Calculated properties

According to r²SCAN+rVV10, a neutral Be atom on Ga's site in clean GaAs(111)A-2×2 (1.66 nm² cell) (remark: this method missed its lab check; a carrier lies partly on the slab's underside) has a segregation energy from the fifth atomic layer to the top atomic layer (negative if favourable) of 0.12 eV and a segregation energy from the fifth atomic layer to the third atomic layer (negative if favourable) of -0.02 eV.